DFT results

With r²SCAN with HSE06's shift, we obtain for amorphous Sb34Ge5Se56S5 (remark: a learned potential made the glass) an index of refraction at 1550 nm of 3.077.